DFT results

rev-vdW-DF2 predicts that ScSb3Se2Te4 [Pm] has an average electron effective mass of 0.24 mₑ.
r2SCAN+D3(BJ) predicts that Be2BrCl3 [Cm] has an average electron effective mass of 0.60 mₑ.
PBE+D3(BJ) predicts that Au4Br3Cl [Imm2] has an average electron effective mass of 0.19 mₑ.
DFT (PBEsol) predicts that Na3BSeS2 [C2/c] has an average electron effective mass of 1.18 mₑ.
RPBE gives GeBi2Te4 [R3m] an average electron effective mass of 0.12 mₑ.
LAK predicts that Na3Cl2Br [P-6m2] has an average electron effective mass of 0.41 mₑ.
DFT-LDA gives Sn3SSe5 [R3] an average electron effective mass of 0.27 mₑ.
DFT (PBEsol) gives Mg2Zn3S3Se2 [R3m] an average electron effective mass of 0.17 mₑ.